Calculated properties

- Cd2Pb2SrS3F4 (C2, no. 5): r2SCAN meta-GGA compression modulus 44 GPa
- GeH2TeO6 (P1, no. 1): r2SCAN+D4 compression modulus 66 GPa
- Ru4Ba5O15 (R-3m, no. 166): r2SCAN meta-GGA compression modulus 77 GPa
- Al6Fe5Mn (Cmmm, no. 65): r2SCAN meta-GGA compression modulus 133 GPa
- orthorhombic CaGe2O5: r2SCAN meta-GGA compression modulus 167 GPa
- Ba2Sc2B4O11 (C2/c, no. 15): r2SCAN meta-GGA compression modulus 99 GPa
- La7Ni8HfO32 (P1, no. 1): r2SCAN+U compression modulus 126 GPa
- Sr2ZnO2Cl2 (I4/mmm): r2SCAN meta-GGA compression modulus 64 GPa
- ZnSr2P2 (Cmc21, no. 36): r2SCAN+rVV10 compression modulus 52 GPa
- potassium dititanate (K2Ti2O5) (Pbam, no. 55): r2SCAN meta-GGA compression modulus 87 GPa
- GaAg4Pt4 (P-3m1, no. 164): r2SCAN meta-GGA compression modulus 148 GPa
- AlCu4Ca (Cmmm, no. 65): r2SCAN meta-GGA compression modulus 98 GPa